Formula  Space group  Case  Method  Remark  Result
Pt(CH3)2* + H* → Pt(CH3)* + CH4* on Pt(111)  -  -  RPBE//rev-vdW-DF2  -  barrier height from the separately adsorbed reactants 0.84 eV
LaCu2Si2  I4/mmm  r2SCAN-relaxed structure  r2SCAN with spin–orbit coupling + Boltzmann transport with a constant relaxation time  the same calculation in r2SCAN missed its lab check on Hall coefficients for a constant mean free path  low-field Hall coefficient R0 for H ∥ a at T = 295 K 3.19 ×10⁻¹⁰ m³/C; low-field ordinary Hall coefficient RH at 295 K for B ∥ c 1.09 ×10⁻¹⁰ m³/C; ordinary ⟨RH⟩ (295 K, B → 0, orientation average) 2.49 ×10⁻¹⁰ m³/C
loss of one B atom from adsorbed BBB to the Rh(111) surface, leaving B2* and B*  -  -  harmonic transition-state theory on optB88-vdW//rev-vdW-DF2  the same calculation in rev-vdW-DF2 missed its lab check on barriers  log₁₀ of the forward rate constant kf (s⁻¹) at 200 °C 6.8; log₁₀ of the forward rate constant kf (s⁻¹) at 300 °C 7.9; log₁₀ of the forward rate constant kf (s⁻¹) at 400 °C 8.6; log10 of the reverse rate constant in s⁻¹ at 300 °C, per site at unit coverages 8.3
low-density amorphous structure of InGaZnO4 at 5.53 grams per cubic centimetre  -  O atom (neighbours Ga at 1.94 Å (which has 5 O), Zn at 2.02 Å (4 O), In at 2.11 Å (5 O), Zn at 2.27 Å (5 O)), defect-free, melt-quenched sample 4, broadened by 1 eV, energy scale aligned to the experimental peak of ZnO  LAK with a full core hole on r2SCAN geometries  not checked against measurements; a learned potential made the glass  O K-edge XAS peak cross-section (1st of 2 peaks) 0.92 Mb; cross section at the 2nd of 2 maxima in the O K-edge NEXAFS 0.47 Mb
gas-phase reaction ReCp(CO)2(CNMe) → ReCp(CO)(CNMe) + CO  -  CNMe: methyl isocyanide  PBE0-D3(BJ)  not checked against measurements; a ground state's spin is unsure  DH_298 (bond dissociation enthalpy) 310.5 kJ/mol; entropy change of the reaction at 298 K and 1 bar 153 J/(mol K)
(010)-oriented 180° domain boundary in polar orthorhombic Zr0.875Ti0.125O2, space group Pca2_1  -  tetragonal pattern carried through the wall, polar layers unshifted, one random solid-solution snapshot, N = 216 sites  HSE06 on r2SCAN+rVV10 geometries  not checked against measurements; the walls aren't all flat  γDW 151 mJ/m²
gaseous InCl(OH2)  -  name: aquachloroindium  PBE0-D3(BJ)//ωB97X-D3(BJ)  not checked against measurements  vertical ionisation energy (VIE) 9.04 eV; adiabatic ionization energy 8.51 eV; electron affinity at the fixed neutral geometry 0.17 eV; adiabatic electron affinity (anion is a weakly bound complex of fragments) 0.58 eV; negative-ion vertical detachment energy (ion made up of loosely held fragments) 1.00 eV
amorphous indium gallium zinc oxide with an atomic ratio of In:Ga:Zn = 10:1:1  -  O atom (bonded to 3 In and 1 Ga at 1.97 to 2.20 Å), defect-free, melt-quenched sample 3  LAK on r2SCAN geometries  such values missed their lab check; a learned potential made the glass; the sign means little, as η is near 1  ¹⁷O QCC (C_Q) -1.40 MHz
cleavage of the Ti-N bond by aqueous Cl⁻ in the Ti(OH)3-NHTi(OH)3 cluster model of an oxidized Ti nitride surface  -  pathway with the entering group first bound to the metal, at 1 M etchant with 3 more explicit waters  PBE0-D3(BJ)/SMD//B3LYP-D4  this method missed its lab check; includes the metal's uptake of water; the metal may hold too few waters; forms with a further bridge, which can be much lower, were left out  G_rel of the product complex (25 °C, reference: infinitely separated reactants) -62.4 kJ/mol
the reaction Ru(cyclo[CCHCHCHCHCH])(chd)* → Ru(chd)* + cyclo[CCHCHCHCHCH]* on Ru(10-11)  -  chd: 1,3-cyclohexadiene  harmonic transition-state theory on RPBE//rev-vdW-DF2  -  log₁₀ of the forward rate constant kf (s⁻¹) at 200 °C 6.7; log₁₀ of the forward rate constant kf (s⁻¹) at 300 °C 7.9; log₁₀ of the forward rate constant kf (s⁻¹) at 400 °C 8.7; log10 of the reverse rate constant in s⁻¹ at 300 °C, per site at unit coverages 7.4
MoAl4  Cm  r2SCAN-relaxed structure, c < a < b  PBEsol + Boltzmann transport with a constant mean free path  the same calculation in r2SCAN missed its lab check; the mean Hall coefficient's sign depends on the scattering that is assumed; so anisotropic that a polycrystal's value can lie far from the mean  ordinary ⟨RH⟩ (295 K, B → 0, orientation average) 6.31 ×10⁻¹⁰ m³/C
the reaction MoH2* + H* → MoH* + H2* on Si-terminated tetragonal MoSi2(112)  -  -  r2SCAN+rVV10//rev-vdW-DF2  the same calculation in rev-vdW-DF2 missed its lab check; probably too high; only an estimate, as no saddle converged  barrier height from the separately adsorbed reactants 1.14 eV